crystal & system & functional & remark & result \\
\hline
Si/Ti-terminated Ti$_{5}$Si$_{3}$(0001) with one Si atom 2.6 Å below the surface replaced by In & - & BEEF-vdW on rescaled rev-vdW-DF2 geometries & the same calculation in rev-vdW-DF2 missed its lab check on pure metals & substitution energy (In taken from gaseous InH3 minus 3/2 H2, Si returned to solid Si) 0.38 eV \\
H_Ti in C49-TiSi$_{2}$(021) (Si termination, site depth 4.2 Å) & axes a < c < b, H sits at the side of the vacancy, whose formation is included & BEEF-vdW on rescaled rev-vdW-DF2 geometries & the same calculation in rev-vdW-DF2 missed its lab check on pure metals; the real surface would probably be partly covered by its own adatoms & substitution energy (H taken from gaseous ½ H2, Ti returned to solid Ti) 4.01 eV; segregation energy (from the like site 4.5 Å deep, negative if this site is favored) 0.09 eV \\
Nb substituting for one Mo atom at a depth of 3.0 Å in Mo(100) & - & r2SCAN+rVV10 on rescaled rev-vdW-DF2 geometries & the same calculation in rev-vdW-DF2 missed its lab check on pure metals & substitution energy (Nb taken from solid Nb, Mo returned to solid Mo) -0.40 eV; segregation energy (from the like site 4.6 Å deep, negative if this site is favored) -0.18 eV \\
Si/Ti-terminated TiSi(210) with one Si atom 3.4 Å below the surface replaced by Pt & in the b < c < a setting & BEEF-vdW on rescaled rev-vdW-DF2 geometries & the same calculation in rev-vdW-DF2 missed its lab check on pure metals & substitution energy (Pt taken from solid Pt, Si returned to solid Si) 0.62 eV; segregation energy (from the like site 5.0 Å deep, negative if this site is favored) -0.04 eV \\
Al/Ir-terminated IrAl(110) with one Al atom 4.4 Å below the surface replaced by Pd & - & r2SCAN+rVV10 on rescaled rev-vdW-DF2 geometries & the same calculation in rev-vdW-DF2 missed its lab check on pure metals & substitution energy (Pd taken from solid Pd, Al returned to solid Al) 3.46 eV \\
Al/Rh-terminated RhAl(110) with one Al atom 2.2 Å below the surface replaced by Pd & - & r2SCAN+rVV10 on rescaled rev-vdW-DF2 geometries & the same calculation in rev-vdW-DF2 missed its lab check on pure metals & substitution energy (Pd taken from solid Pd, Al returned to solid Al) 2.92 eV; segregation energy (from the like site 4.3 Å deep, negative if this site is favored) 0.13 eV \\
one substitutional Hf at a first-layer N site on TiN(100) & Hf does not stay on-site when relaxed & rev-vdW-DF2 & this method missed its lab check on pure metals; metastable, as the impurity lies lower away from the site & substitution energy (Hf taken from solid Hf, N returned to gaseous NH3 minus 3/2 H2) 5.24 eV; segregation energy (from the like site 4.3 Å deep, negative if this site is favored) -6.05 eV \\
scandium incorporated at one Al lattice site 2.3 Å beneath the Al-terminated (001) surface of CuAl$_{2}$ (θ) & - & rev-vdW-DF2 & this method missed its lab check on pure metals & substitution energy (Sc taken from solid Sc, Al returned to solid Al) -0.57 eV; segregation energy (from the like site 4.7 Å deep, negative if this site is favored) 0.22 eV \\
Ga in place of one Si atom 2.3 Å below the Mo/Si-terminated tetragonal MoSi2(110) surface & - & RPBE on rescaled rev-vdW-DF2 geometries & the same calculation in rev-vdW-DF2 missed its lab check on pure metals & substitution energy (Ga taken from gaseous GaH3 minus 3/2 H2, Si returned to solid Si) -0.38 eV; segregation energy (from the like site 4.5 Å deep, negative if this site is favored) 0.10 eV \\
substitutional Ge on the Zr site in amorphous Cu$_{50}$Zr$_{50}$ & site average & RPBE on r2SCAN geometries & not checked against measurements; a learned potential made the glass; only 1 site gave a value & substitution energy (against bulk Ge and bulk Zr) -0.20 eV \\
one rhodium atom incorporated substitutionally on the tantalum sublattice 3.7 Å beneath the epsilon-TaN(10$\bar{1}$1) surface terminated by nitrogen & - & rev-vdW-DF2 & this method missed its lab check on pure metals; metastable, as a structure with a displaced host atom lies lower & substitution energy (Rh taken from solid Rh, Ta returned to solid Ta) 4.43 eV \\
substitutional B on the Ru site in amorphous Ru$_{37}$Ta$_{37}$N$_{26}$ & site average & DFT-r2SCAN & not checked against measurements; a learned potential made the glass; only 2 sites gave a value & substitution energy (against bulk B and bulk Ru) 0.66 eV \\
Si substituting for one Ni atom 1.7 Å beneath the (100) surface of ferromagnetic Ni & - & BEEF-vdW on rescaled rev-vdW-DF2 geometries & the same calculation in rev-vdW-DF2 missed its lab check on pure metals & substitution energy (Si taken from solid Si, Ni returned to ferromagnetic solid Ni) -1.50 eV; segregation energy (from the like site 5.2 Å deep, negative if this site is favored) 0.02 eV \\
Ta in place of one Co atom in the top plane of the Co/Si-terminated CoSi2(110) surface & - & rev-vdW-DF2 & this method missed its lab check on pure metals & substitution energy (Ta taken from solid Ta, Co returned to ferromagnetic solid Co) 1.44 eV \\
Rh substituting for one W atom at a depth of 1.5 Å in W(100) & - & rev-vdW-DF2 & this method missed its lab check on pure metals & substitution energy (Rh taken from solid Rh, W returned to solid W) 0.84 eV; segregation energy (from the like site 4.6 Å deep, negative if this site is favored) 0.16 eV \\
Ni/Si-terminated NiSi(010) with one Si atom 5.0 Å below the surface replaced by S & c > a > b cell setting & rev-vdW-DF2 & this method missed its lab check on pure metals & substitution energy (S taken from gaseous H2S minus H2, Si returned to solid Si) 0.81 eV \\